Calculated properties

Formula & Symmetry & System & Theory & Largest lasting moment of a d shell in the paramagnet [μB] & Largest instantaneous moment of a d shell [μB] \\
\hline
CrPbRh$_2$ & #139 & ε$_{biax}$ = +2% in the (001) plane & PBEsol+DMFT & 3.878 & 4.045 \\